| Crystal | Space group | Theory | Remark | Result | measured |
|---|---|---|---|---|---|
| rhombohedral InZr3F15 | R-3c | r2SCAN meta-GGA | - | maximum phonon frequency 642 1/cm; phonon band center 294 1/cm; θD (from mean phonon frequency) 565 K; largest gap in the vibrational density of states (VDOS) 33 1/cm; zero-point energy (ZPE) 54.8 meV atom⁻¹; specific heat at constant volume at 298 K 0.584 J/g·K | - |
| monoclinic CsBeCl3 | C2/m | r2SCAN+rVV10 | - | maximum phonon frequency 669 1/cm; frequency of the highest longitudinal optical (LO) mode at the Γ point 669 1/cm; phonon band center 209 1/cm; θD (from mean phonon frequency) 402 K; largest gap in the vibrational density of states (VDOS) 163 1/cm; zero-point energy (ZPE) 39.0 meV atom⁻¹ | - |
| cubic Li3GaN2 | Ia-3 | r2SCAN meta-GGA | - | maximum phonon frequency 765 1/cm; frequency of the highest longitudinal optical (LO) mode at the Γ point 765 1/cm; phonon band center 424 1/cm; θD (from mean phonon frequency) 813 K; largest gap in the vibrational density of states (VDOS) 47 1/cm; zero-point energy (ZPE) 78.8 meV atom⁻¹ | - |
| tetragonal Na2YbGeO4 | I-42m | r2SCAN meta-GGA | may be too low, without LO-TO splitting | maximum phonon frequency 690 1/cm | - |
| δ-ZnAu2(CN)4 | - | r2SCAN meta-GGA | - | maximum phonon frequency 2264 1/cm; phonon band center 496 1/cm; θD (from mean phonon frequency) 951 K; largest gap in the vibrational density of states (VDOS) 1647 1/cm; zero-point energy (ZPE) 92.2 meV atom⁻¹; specific heat at constant volume at 298 K 0.364 J/g·K | - |
| tetragonal MgNiPdF6 | P42nm | r2SCAN+U | - | maximum phonon frequency 545 1/cm; frequency of the highest longitudinal optical (LO) mode at the Γ point 545 1/cm; phonon band center 283 1/cm; θD (from mean phonon frequency) 543 K; largest gap in the vibrational density of states (VDOS) 0 1/cm; zero-point energy (ZPE) 52.6 meV atom⁻¹ | - |
| monoclinic CuNb3O8 | P21/c | r2SCAN meta-GGA | - | maximum phonon frequency 853 1/cm; phonon band center 353 1/cm; θD (from mean phonon frequency) 677 K; largest gap in the vibrational density of states (VDOS) 28 1/cm; zero-point energy (ZPE) 65.6 meV atom⁻¹; specific heat at constant volume at 298 K 0.490 J/g·K | - |
| wurtzite AlP | - | r2SCAN meta-GGA | - | maximum phonon frequency 498 1/cm; frequency of the highest longitudinal optical (LO) mode at the Γ point 498 1/cm; phonon band center 307 1/cm; θD (from mean phonon frequency) 589 K; largest gap in the vibrational density of states (VDOS) 7 1/cm; zero-point energy (ZPE) 57.1 meV atom⁻¹ | AlP (F-43m): zone-centre LO phonon 62 meV (listed as maximum phonon energy), Debye temperature 687 K (300 K) |
| monoclinic Ag2ZnIn2S5 | Cm | r2SCAN meta-GGA | - | maximum phonon frequency 354 1/cm; frequency of the highest longitudinal optical (LO) mode at the Γ point 354 1/cm; phonon band center 178 1/cm; θD (from mean phonon frequency) 342 K; largest gap in the vibrational density of states (VDOS) 26 1/cm; zero-point energy (ZPE) 33.2 meV atom⁻¹ | - |
| rhombohedral Cs2B12Cl12 | R-3 | r2SCAN meta-GGA | - | maximum phonon frequency 1053 1/cm; phonon band center 432 1/cm; θD (from mean phonon frequency) 829 K; largest gap in the vibrational density of states (VDOS) 144 1/cm; zero-point energy (ZPE) 80.4 meV atom⁻¹; specific heat at constant volume at 298 K 0.540 J/g·K | - |
| hexagonal PrRhSn | P-62m | r2SCAN meta-GGA | - | maximum phonon frequency 190 1/cm; phonon band center 112 1/cm; θD (from mean phonon frequency) 215 K; largest gap in the vibrational density of states (VDOS) 20 1/cm; zero-point energy (ZPE) 20.8 meV atom⁻¹; specific heat at constant volume at 298 K 0.201 J/g·K | - |
| tetragonal ThAl4C4 | I4/m | r2SCAN meta-GGA | has imaginary modes; may be too low, without LO-TO splitting | maximum phonon frequency 821 1/cm | - |